First-principles data

Calculations on Pt₂NiAl₃ (space group I4̄2d) with r2SCAN yield a R at 589 nm of 61.83 %, a real part of the complex refractive index at 589 nm of 2.643, an extinction coefficient at 589 nm of 3.798, a real part of the complex refractive index at 193 nm of 1.244 and an extinction coefficient at 193 nm of 1.892.